First-principles data

BaLuAl4Ge4 (P2/m) by GGA-PBE → average distance from the Ba site to its 12 nearest neighbors 3.410 angstrom